At the anisotropic Eliashberg theory in PBEsol level, tetragonal Ag2Ba3 [I4/mmm] shows a superconducting temperature by anisotropic Eliashberg theory of 0.6 K.
According to anisotropic Eliashberg theory in PBEsol, LiRuGa2 [P4/mmm] has a superconducting temperature by anisotropic Eliashberg theory of 0.0 K.
At the anisotropic Eliashberg theory in PBEsol level, cubic PTi [Fm-3m] shows a superconducting temperature by anisotropic Eliashberg theory of 5.9 K.
According to anisotropic Eliashberg theory in PBEsol, cubic AgYb [Pm-3m] has a superconducting temperature by anisotropic Eliashberg theory of 0.0 K.
According to anisotropic Eliashberg theory in PBEsol, B1 HfN has a superconducting temperature by anisotropic Eliashberg theory of 7.7 K. Measurements on HfN (Fm-3m) find a superconducting temperature of 6.92 K (rocksalt).
According to anisotropic Eliashberg theory in PBEsol, RaSr3 [Pm-3m] has a superconducting temperature by anisotropic Eliashberg theory of 0.0 K.
At the anisotropic Eliashberg theory in PBEsol level, hexagonal CeInRh [P-62m] shows a superconducting temperature by anisotropic Eliashberg theory of 0.0 K.
At the anisotropic Eliashberg theory in PBEsol level, tetragonal BeSi2Tc2 [I4/mmm] shows a superconducting temperature by anisotropic Eliashberg theory of 23.6 K.